First-principles data

crystal; symmetry; case; functional; remark; result
hexagonal AlTaTi; P6₃/mmc, No. 194; -; DFT-LDA; -; volume 15.8 Å³/atom
EuIr3B2; P6/mmm; -; HSE06 hybrid DFT; -; "elastic constant C13 131.2 GPa; elastic constant C33 511.1 GPa; elastic constant C44 141.0 GPa; largest spin moment on one atom 6.920 μB; Poisson's ratio (Hill average) 0.247; longitudinal speed of sound in a polycrystal 5.375 km/s"
A15 V3Au; Pm-3n; +1.2% biaxial strain in the (001) plane; DFT (PBEsol); doubtful: the average over energy may be far from the value at the Fermi level itself, and can even change the other way; density of states within about 0.2 eV of the Fermi level 1.770 states/eV per atom
monoclinic AlAs₅Ga₂In₂; Cm, No. 8; -; PET-OMAD-S (machine-learned potential); -; bulk modulus 59 GPa
trigonal CHf₂N₃Ta₂; P3m1, No. 156; -; SevenNet-l3i5 (machine-learned potential); -; lowest optical phonon at the zone centre (negative if imaginary) 72.56 cm⁻¹
orthorhombic Mo₂Si₃V; Amm2, No. 38; -; DFT (PBEsol); -; energy of formation -0.33 eV/atom
trigonal CdTe₆Zn₅; P31m, No. 157; -; r2SCAN meta-GGA; -; energy of formation -0.56 eV/atom
monoclinic Ge₃PbSi₃Sn; Pm, No. 6; -2% (001) biaxial strain; DFT (PBEsol); -; volume 24.2 Å³/atom